Calculated properties

formula	system	theory	remark	log10 of the net rate per site in s⁻¹, ignoring competing reactions (150 °C)	log10 of the net rate per site in s⁻¹, ignoring competing reactions (250 °C)	log10 of the net rate per site in s⁻¹, ignoring competing reactions (350 °C)	log10 of the net rate per site in s⁻¹, ignoring competing reactions (450 °C)
amorphous SiO2 with 4.1 OH per nm²	reaction O-H* + Mo(NMe2)4 → O-Mo(NMe2)3* + HNMe2 (Mo(NMe2)4 = tetrakis(dimethylamido)molybdenum), 1.45 nm² cell, gas at 10 Pa	transition-state theory on ωB97M-V//r2SCAN+rVV10	r2SCAN+rVV10 missed its lab check on sticking probabilities; a structure isn't fully relaxed; an upper limit; no saddle was found; one patch of a glass that a learned potential made; the slab has a lower form	4.2	4.1	4.1	4.1